formula	symmetry	method	formation energy from the elements [eV/atom]
InAlSe2	I4/mcm, #140	r2SCAN	-0.8